the CH3CH2C(O)CHCCHCH* + O* → CH3CH2C(O)CHCCHC* + OH* step on the (211) surface of Ir was studied in RPBE//rev-vdW-DF2 (remark: not checked against measurements), where its reaction energy for separately adsorbed reactants and products equals -0.01 eV.
A Zn atom (bonded to 4 O; 3.54 Å from the defect) at an O vacancy holding one H (charge +1; as H on metal; the missing O was bonded to 1 In, 1 Ga and 2 Zn; nearest metals Zn at 2.0 Å, Zn at 2.0 Å, In at 2.5 Å, Ga at 2.9 Å and Ga at 3.2 Å) in amorphous In-Ga-Zn oxide (In:Ga:Zn = 3:1:2) was studied in r2SCAN (remark: not checked against measurements; a learned potential made the glass; without the cell's charged background, about 0.2 eV higher per unit of positive charge; with the core hole its sign may differ), where its initial-state Zn 1s core-level binding energy shift relative to the Zn average in the defect-free film equals -0.42 eV and its change in the atom's initial-state Zn 1s binding energy on introducing the defect equals -0.15 eV.
the CH3N(CH3)CHCHN(CH3)CH3* + O* → CH3N(CH3)CHCN(CH3)CH3* + OH* step on the (0001) surface of Co was studied in r²SCAN+rVV10//rev-vdW-DF2 (remark: the same calculation in rev-vdW-DF2 missed its lab check), where its activation barrier with respect to the separately adsorbed reactants equals 0.78 eV.
Within r²SCAN+rVV10 on rev-vdW-DF2 geometries, an ordered monolayer of the silanetriol C18H40O3Si (O-H* + R-Si(OH)3 → O-Si(OH)2R* + H2O, R = octadecyl) on β-Si3N4(0001) with 6.0 OH and 6.0 NH per nm² (remark: this kind of calculation missed its lab check; the silanes aren't cross-linked) is found to have an energetically most favourable coverage on a per-molecule basis, of 2 and 4 of 2.00 molecules/nm².
N(CH3)3 adsorbed on Al-terminated γ-TiAl(110) was studied in optB88-vdW//rev-vdW-DF2 (remark: the same calculation in rev-vdW-DF2 missed its lab check on binding energies), where its ΔG of adsorption at 200 °C and a pressure of 10 Pa, harmonic adsorbate model equals 0.16 eV, its ΔG of adsorption at 300 °C and a pressure of 10 Pa, harmonic adsorbate model equals 0.41 eV and its ΔG of adsorption at 400 °C and a pressure of 10 Pa, harmonic adsorbate model equals 0.66 eV.
Within ωB97M-V/SMD//B3LYP-D4, Si-N bond breaking by F⁻(aq) in SiCN modeled as a Si(NH2)3-N(CH3)SiH3 cluster (microsolvated by 3 extra waters, 1 mol/L etchant, associative route) (remark: this method missed its lab check; ωB97M-V's Si-N barriers are far below those from measured etch rates) is found to have a ΔG‡ component at 25 °C from the electronic energy in vacuum of -27.9 kJ/mol, an implicit-solvent correction to the activation free energy at 25 °C of 26.9 kJ/mol, a zero-point correction to the Gibbs free energy barrier at 25 °C of 11.6 kJ/mol, a thermal enthalpy correction to ΔG‡ (excluding ZPE) at 25 °C of -9.8 kJ/mol and an activation entropy term −TΔS‡ at 25 °C of 78.0 kJ/mol.
Within r2SCAN, a missing Al atom in cubic OsAl (Pm-3m, #221) is found to have a relaxation volume in a 216-site supercell of -6.5 Å³ and a d_min(vacancy–Os) of 2.49 Å.
a shorted capacitor of polar (Pca21) HfO2 (001) between W(110) electrodes (8 cation planes thick, bcc W strained to fit the film, abrupt single-domain model, polarization counted from cubic fluorite, planes counted from the interface that the polarization points away from) was studied in r²SCAN+rVV10 (remark: not checked against measurements), where its mean net Bader charge on the cations of cation layer 1 equals 2.44 e, its mean net Bader charge on the cations of cation layer 2 equals 2.65 e, its mean net Bader charge on the cations of cation layer 3 equals 2.65 e, its mean net Bader charge on the cations of cation layer 4 equals 2.65 e, its mean net Bader charge on the cations of cation layer 5 equals 2.66 e and its mean net Bader charge on the cations of cation layer 6 equals 2.66 e.
a single NbOBr2 sheet adopting the NbOI2 crystal structure (at +4% strain along the metal-oxygen chain axis with the other axis held, in a form with the cell's two metals shifted opposite ways, on the polar form's lattice) was studied in r2SCAN (remark: not checked against measurements), where its energy relative to the polar phase equals 26.60 meV per 8-atom cell.
A Mg substitutional on Hf in monoclinic HfZrO4 (Pc, #7) (polar orthorhombic phase, Hf and Zr in alternate (001) planes, charge -1, spin 1/2, about C1 symmetry, nucleus: O with 1 Hf at 2.06 Å and 2 Zr at 2.06 to 2.16 Å, 2.83 Å from the atom with the most spin) was studied in HSE06, where its ¹⁷O principal hyperfine coupling constant (smallest in magnitude) equals -0.69 MHz, its ¹⁷O principal hyperfine coupling constant (middle by magnitude) equals -0.82 MHz, its principal component of A(¹⁷O) with the largest absolute value equals -10.2 MHz and its core spin-polarisation contribution to A_iso(¹⁷O) equals 2.36 MHz.
The band of the Si-H stretch of SiH bonded to three Si (one mode per cell) at the reacting site after the step SiHCl3(g) → SiCl3* + H* (at the two atoms of one dimer (bare Si and bare Si)) on bare Si(001)-2×1 (2.4 nm² supercell) was studied in PBEsol (remark: not checked against measurements; the product may have lower forms; rough, from few k-points), where its IR intensity per cell summed over both in-plane directions equals 7.6 km/mol.
Within RPBE on rescaled r²SCAN geometries, the O-O pair (O off-centre on a vacant Ni site) in NiAl (Pm-3m) (CsCl type structure, 108-site supercell, 2.52 Å apart, on lattice sites 4.05 Å apart, sharing 2 host neighbours, each O beside 4 Al and 1 Ni) (remark: not checked against measurements; may include binding to the vacancy beside O; the interaction reaches far, so further shells and periodic images may matter) is found to have a binding energy (positive for attraction) of 0.440 eV.
Within HISS, nitrogen substituting for oxygen in amorphous gallium zinc oxide with Ga:Zn = 1:1 (Fermi level at the conduction band edge, reference states ½N2 and ½O2, oxygen site with original nearest neighbors Ga (1.79 Å) and Zn (1.90, 1.95 Å)) (remark: a learned potential made the glass; not checked against measurements, and a related check on crystals missed; one site in one model; includes a lasting rearrangement of the glass) is found to have a ΔEf (charge +1) of 6.53 eV.
Within r²SCAN+rVV10, the reaction O-H* + HfCl4 → O-HfCl3* + HCl at a full inhibitor layer of butanethiol (bound by BuSH → C4H9S* + H*; 0.7 per nm²) on dehydrated surface of amorphous SiO2 bearing strained, exposed Si centers and 1.4 free OH groups per square nanometer (1.45 nm² surface unit cell) (remark: one patch of a glass that a learned potential made; the slab has a lower form) is found to have a net Bader charge of the reacting O atom at the TS of -1.47 e, a net Bader charge of the reacting H atom at the TS of 0.50 e, a net Bader charge of the reacting Hf atom at the TS of 2.48 e and a net Bader charge of the reacting Cl atom at the TS of -0.53 e.
Within r²SCAN on r²SCAN+rVV10 geometries, an N atom (bonded to 3 H, and to Al of the surface) of intact adsorbed NH3 on amorphous Al2O3 with a surface OH density of 7.2 nm⁻² (surface coverage 0.90 nm⁻²) (remark: one small patch, and a learned potential made the glass; the surface is metastable, as it has a lower form) is found to have a Bader charge on N in the ground state of -1.34 e, a Bader atomic charge q(N) in the core-hole final state, hole charge counted of -1.33 e and a ΔN_Bader of the adsorbate (core-hole state minus ground state, overestimates charge transfer) of 0.11.
Within a collision-limit estimate on PBE0-D3(BJ), the gas-phase reaction [GaH2(OMe)]2 → 2 GaH2(OMe) (remark: not checked against measurements) is found to have a log10 of the upper-bound first-order rate constant (s⁻¹) in the high-pressure limit at 200 °C of -0.7, a log10 of the upper-bound first-order rate constant (s⁻¹) in the high-pressure limit at 300 °C of 2.8 and a log10 of the upper-bound first-order rate constant (s⁻¹) in the high-pressure limit at 400 °C of 5.2.
the transition state of the gas-phase reaction Si(CH3)2(N(CH3)2)2 + SiH(OSiH3)3 → SiH(CH3)2(N(CH3)2) + Si(OSiH3)3(N(CH3)2) (singlet path; second reactant: a molecular model of a hydride; surface modeled: silica) was studied in ωB97X-D3(BJ), where its d(Si–N) of the breaking bond equals 2.17 Å, its MBO(Si–N) for the breaking bond equals 0.44, its d(Si–H) of the breaking bond equals 1.85 Å, its MBO(Si–H) for the breaking bond equals 0.24, its forming Si–H bond length equals 1.57 Å and its BO_Mayer(Si–H) of the forming bond equals 0.64.
Within transition-state theory on PBE0-D3(BJ), the gas-phase reaction Sb(OiPr)3 + H2O → Sb(OH)(OiPr)2 + iPrOH (remark: not checked against measurements; the barrier from the reactants' complex may be much higher) is found to have a log10 of the reaction frequency per molecule (s⁻¹) in 100 Pa of co-reactant at 200 °C of -1.5, a log10 of the reaction frequency per molecule (s⁻¹) in 100 Pa of co-reactant at 300 °C of -0.9 and a log10 of the reaction frequency per molecule (s⁻¹) in 100 Pa of co-reactant at 400 °C of -0.5.
Within CCSD(T)//ωB97X-D3(BJ), the gas-phase dissociative electron attachment e⁻ + nBuOH → nPr⁻ + CH2OH (parent molecule: 1-butanol) (remark: not checked against measurements) is found to have a thermochemical threshold at 0 K of 3.67 eV.
Within scalar-relativistic PBE0, a free pair of neutral helium and technetium atoms (ΔE = E_pair − ΣE_atom, lowest electronic state identified) (remark: not checked against measurements) is found to have an interatomic potential energy U(r) at r = 1.3 Å of 4.163 eV, an interatomic potential energy U(r) at r = 1.4 Å of 2.797 eV, an interatomic potential energy U(r) at r = 1.5 Å of 2.039 eV, an interatomic potential energy U(r) at r = 1.6 Å of 1.618 eV, an interatomic potential energy U(r) at r = 1.8 Å of 0.831 eV and an interatomic potential energy U(r) at r = 2 Å of 0.482 eV.
Within scalar-relativistic r²SCAN, a free pair of neutral yttrium and indium atoms (ΔE = E_pair − ΣE_atom, lowest electronic state identified) (remark: not checked against measurements) is found to have an interatomic potential energy U(r) at r = 2.2 Å of 1.455 eV, an interatomic potential energy U(r) at r = 2.4 Å of -0.225 eV and an interatomic potential energy U(r) at r = 2.6 Å of -1.091 eV.
Within RPBE, Ti2SnC MAX phase (remark: not checked against measurements) is found to have a ħ²ω_p² (Drude, E ∥ a) of 23.8 eV² and a ħ²ω_p² (Drude, E ∥ c) of 9.28 eV².
Ru(C2H5)F4* dissociation to RuF4* + C2H5* on RuAl(100)-Al was studied in RPBE//rev-vdW-DF2 (remark: only an estimate, as no saddle converged), where its reaction barrier measured from the adsorbed reactant equals 1.75 eV.
N(CH3)3 adlayer on Al-terminated Ni2Al3(10-11) (1.21 nm² surface supercell) was studied in rev-vdW-DF2 (remark: not checked against measurements), where its average adsorption energy per adsorbate at a coverage of 0.8 nm⁻² (negative if bound) equals -1.11 eV, its average adsorption energy per adsorbate at a coverage of 1.7 nm⁻² (negative if bound) equals -1.04 eV and its average adsorption energy per adsorbate at a coverage of 2.5 nm⁻² (negative if bound) equals -0.98 eV.